formula; space group; theory; result
Nb₂PRbS₁₀; Pc; r2SCAN meta-GGA; valence-band separation Ev1 − Ev2 0.00 eV
Ni6SbSe2; I4mm; r2SCAN meta-GGA; "mean atoms-in-molecules (AIM) charge on Ni 0.09 e; mean atoms-in-molecules (AIM) charge on Sb 0.30 e; mean atoms-in-molecules (AIM) charge on Se -0.43 e"
InNb₃Rh₄; Pmma; r2SCAN meta-GGA; "In 5p orbital occupancy per atom 2.3; centre of gravity of the occupied In 5p states with respect to the Fermi energy -3.58 eV"
Cl₆NaU; C2/m; r²SCAN+rVV10; "electron effective mass m* (in-plane) 6.8 m₀; electron effective mass for density of states calculations 4.4 m₀; effective conduction band density of states (300 K) 2.4e+20 cm^-3; energy of the next same-spin conduction band above the lowest conduction band 0.02 eV; energy separation to the opposite-spin conduction band minimum 0.28 eV; DOS effective mass m*_DOS (holes) 27 m₀"